We ran r2SCAN+rVV10 on the reaction Br* + H* → HBr(g) (recombinative desorption) at two bonded surface atoms (Si-Br and Si-H) on otherwise hydrogen-covered silicon (110) surface (1.25 nm² surface cell) (remark: the saddle may be that of another motion) and found that its TS distance between the Br and H atoms that become bonded is 1.49 Å, its d(Si–H) at the TS (bond cleaved) is 2.20 Å, its d(Si–Br) at the TS (bond cleaved) is 3.77 Å and its νi(TS), lower bound is 13 cm-1.